First-principles data

1. WMoS3Se, sheet, -1% uniaxial strain in its plane, at right angles to a shortest lattice vector: DFT-HSE06 in-plane strain perpendicular to the loading direction 0.233 %